Simulation summary

scalar-relativistic r²SCAN run on pair of neutral Lu and Re atoms in vacuum, lowest-energy electronic state found finished: relative energy E_rel of the second-lowest vs. the lowest electronic configuration found at 2 Å = 0.32 eV, relative energy E_rel of the second-lowest vs. the lowest electronic configuration found at 2.2 Å = 0.02 eV
r²SCAN run on monoclinic HfO2 (P21/c), Ca on Hf's site next to W on Hf's site, in its lowest form at each charge (remark: not checked against measurements) finished: trap level Et − Ev (-2/-1) = 3.30 eV, rate of change with pressure of ET − EV for the (-1/-2) level = 26 meV/GPa, pressure coefficient of the energy separation from the (-1/-2) level up to the CBM = -20 meV/GPa
DD-PBE0 on HSE06 geometries run on w-AlN, (Be_Al + Sc_Al) complex, charge 0, spin 1/2, about C1 symmetry, nucleus: Al with 4 N at 1.87 to 1.90 Å, 1.88 Å from the atom with the most spin, the higher in isotropic coupling's size of 2 such finished: e²qQ/h of ²⁷Al = 5.00 MHz, spin-up minus spin-down electron count in the atom's Voronoi cell = -0.002 electrons
HSE06 run on zinc-blende BP (F-43m), Ba on B's site (remark: this charge state isn't settled) finished: closest barium–phosphorus distance, charge state +2 = 2.54 angstrom, distance of the Ba atom from the lattice site, charge +2 = 0.57 angstrom
LAK on r²SCAN geometries run on amorphous ternary oxide containing indium and zinc in a mole ratio of 1 to 2, H atom (neighbours Zn at 1.82 Å (which has 4 O), In at 1.96 Å (5 O); nearest O at 2.61 and 2.70 Å) at interstitial H (charge -1; as H on metal; nearest metals Zn at 1.8 Å, In at 2.0 Å, Zn at 2.8 Å, Zn at 3.0 Å and In at 3.0 Å) (remark: such values missed their lab check, which had only other elements; a learned potential made the glass; usually not the lowest form at this charge) finished: ²H quadrupolar coupling constant (C_Q) = 0.047 MHz, EFG asymmetry parameter η = 0.15
HSE06 run on P on C's site with added H near the SiO₂/4H-SiC(112̄0) interface, 2.1 Å on the 4H-SiC side of interface 1 (remark: one site in one model; its depth differs with its charge; this method missed its lab check) finished: isotropic hyperfine constant a_iso for C1̄3 on the atom carrying the most spin, charge state +1 = 62.8 MHz
HSE06 run on zinc-blende InP (No. 216), (Cd_In + V_P) complex, lowest formation energy configuration for each q finished: relaxation volume in charge state +2 with the Fermi level at the valence band maximum = 23.8 Å3, V_rel (q = +2, EF = CBM) = 52.2 Å3, formation energy shift per percent of tensile biaxial (001) strain, q = +2, at EF = EV = -96 meV/%, strain sensitivity of the defect formation energy under [110] uniaxial tensile stress, signed minimum over orientations (q = +2, Fermi level at VBM) = -56 meV/%, max. dE_f/dε over orientations (uniaxial stress ∥ [110], tensile ε > 0, q = +2, EF = E_VBM) = -38 meV/%
ωB97M-V/SMD//B3LYP-D4 run on H₂O₂/HCl oxidation of the Ge-H bond in the SiGe cluster model GeH₂(SiH₃)-H, in water, 3 extra explicit H2O, preassociated etchant at 1 mol/L, concerted oxidation (remark: this method missed its lab check; probably too high, as this functional overestimates saddles with a long O-O bond) finished: electronic energy of the transition state relative to the separated reactants (Ge-O forms, H-O forms, Ge-H breaks and O-O breaks) = 94.4 kJ/mol
one-shot HSE06 on r²SCAN+rVV10 orbitals and geometries run on free-standing rs-ZnO(100) (bulk space group Fm-3m, thickness of 8 cation layers), 2×2 slab model with a 36 Å² cross section, 4 H₂O added to each of its two faces (remark: not checked against measurements; sensitive to the arrangement of H) finished: ionisation energy change ΔIE from the bare film (bulk band-edge reference, two-face average) = 0.51 eV
HISS run on indium on the aluminum site near the interface of a-Al₂O₃ on a-InGaZnO₄, z = 0.2 Å into a-InGaZnO₄ (z = 0 at interface 1), bonding neighbors: 5 O (remark: one site in one model; a metastable level in HSE06; involves a charge at which the stack's own anions bond to each other; the same calculation in HSE06 missed its lab check) finished: Et − Ev (+2/+1), a-InGaZnO₄ = 2.38 eV
DD-r²SCAN run on wurtzite GaN (P63mc), Sn on Ga's site next to a vacancy of Ga, in its lowest form at each charge (remark: not checked against measurements) finished: relaxation volume in charge state -1 with the Fermi level at the valence band maximum = 8.0 Å3, V_rel (q = -1, EF = CBM) = 2.0 Å3, formation energy shift per percent of tensile biaxial (001) strain, q = -1, at EF = EV = -168 meV/%, strain sensitivity of the defect formation energy under [100] uniaxial tensile stress, signed minimum over orientations (q = -1, Fermi level at VBM) = -75 meV/%, max. dE_f/dε over orientations (uniaxial stress ∥ [100], tensile ε > 0, q = -1, EF = E_VBM) = -44 meV/%
r²SCAN run on N replacing O, plus added H, near the interface of an amorphous Al₂O₃ layer on amorphous InGa₃Zn₂O₈, 0.2 Å from interface 1 on the amorphous InGa₃Zn₂O₈ side (remark: one site in one model; a metastable level in HSE06; the glass itself may hold the carrier; the passivant doesn't stay bonded at the defect; includes a wider rearrangement of the stack; its depth differs with its charge; the same calculation in HSE06 missed its lab check) finished: Et − Ev (+2/+1), a-InGa₃Zn₂O₈ = 0.91 eV
PBE0-D3(BJ) on r²SCAN+rVV10 geometries run on a-SiCN:H with 21 at.% H (modeled as Si₄₆N₃₂C₂₆H₂₈), reaction Si-N + HCl → Si-Cl + H-N of one molecule with one Si-N bond, one representative scissile bond of 1.73 Å making angles of 121° and 122° at N, first shells: 2 N and 2 C around the attacked Si, 3 Si around the leaving N (remark: barely checked against measurements; the glass is a bond-switching model; this glass's gap and easiest reactions may be those of defects; probably about 0.2 eV too low, to judge by coupled cluster on molecules; the attacked bond doesn't fully break) finished: reaction barrier measured from the free molecule and the empty glass = 1.89 eV, ETS − E(lowest state of the molecule beside the bond) = 1.07 eV
r²SCAN+rVV10 run on WCl₅ on a Ge(100)-(2×1) slab whose dimer atoms each carry one Cl, undissociated, 0.78 molecules/nm² finished: shortest bond length between an W atom of the adsorbate and an Cl atom of the surface = 2.63 angstrom, maximum adsorption-induced W–Cl bond length change = 0.057 angstrom
HSE06 on r²SCAN+rVV10 geometries run on Mg/Si co-substituted AlN in the layered hexagonal phase, kept flat, with cation-site fractions of 16.7% and 16.7%, respectively, -1% biaxial strain relative to the wurtzite phase's (0001) plane, one Al₃₂Mg₈Si₈N₄₈ SQS cell (remark: not checked against measurements) finished: total energy difference with respect to the wurtzite-phase film = 503.1 meV per formula unit
r²SCAN run on additional O atom in a-Ta₄N₅, in one cell, at the most stable site, with nearby atoms Ta 2.13, Ta 2.15, Ta 2.25, Ta 2.33, N 2.44 Å away, without zero-point energy (remark: not checked against measurements; a most stable site has a host atom moved to another place, and a lower one may have been missed; a learned potential made the glass) finished: solution energy per atom at the most stable site relative to triplet O₂ gas = -4.52 eV